Simulation summary

We ran r²SCAN on Ti4Au4N3 (space group #123) and found that its rigidity modulus is 38 GPa and its E is 105 GPa. We ran r²SCAN on Y4Zr3Ta4C8 (space group C2/m) and found that its rigidity modulus is 94 GPa and its E is 228 GPa. We ran r²SCAN on tialite (Al2TiO5) and found that its rigidity modulus is 105 GPa and its E is 268 GPa. Measurements on it find a Young's modulus of 18 GPa (300 to 1260 K, mean over range, likely microcracked ceramic). When NbNiSi (space group #62) is calculated with r²SCAN, the rigidity modulus is 105 GPa and the E is 272 GPa. We ran r²SCAN on ordered Ba0.1Ca0.9Ir2 (space group #164) and found that its rigidity modulus is 73 GPa and its E is 193 GPa. When BN (space group P3m1) is calculated with r²SCAN+rVV10, the rigidity modulus is 405 GPa and the E is 906 GPa. In the lab, BN (cubic, F-43m) shows a shear modulus of 409 GPa. In the lab, BN (phase not stated) shows a Young's modulus of 83 GPa (ceramic, hot pressed, about 5% porosity). When lead-zinc melilite (Pb2ZnSi2O7) is calculated with r²SCAN, the rigidity modulus is 38 GPa and the E is 98 GPa. We ran r²SCAN+rVV10 on CuMgSi3N5 (space group #9) and found that its rigidity modulus is 103 GPa and its E is 264 GPa. When Co4Ge (space group #166) is calculated with r²SCAN, the rigidity modulus is 77 GPa and the E is 202 GPa. We ran r²SCAN on GdMg11FeSi11O36 (space group #1) and found that its rigidity modulus is 110 GPa and its E is 282 GPa. When Ta2MoC3 (space group #71) is calculated with r²SCAN, the rigidity modulus is 204 GPa and the E is 511 GPa. When ZnHfTiO5 (space group #51) is calculated with r²SCAN, the rigidity modulus is 61 GPa and the E is 165 GPa. When PrNi4B (space group #191) is calculated with r²SCAN, the rigidity modulus is 75 GPa and the E is 196 GPa. When Cu2MgSiSe4 (space group I-42m) is calculated with PBEsol, the rigidity modulus is 24 GPa and the E is 65 GPa. When B9C3N8 (space group #115) is calculated with r²SCAN, the rigidity modulus is 401 GPa and the E is 894 GPa. When β-Rb2C2O4 is calculated with r²SCAN, the rigidity modulus is 12 GPa and the E is 31 GPa.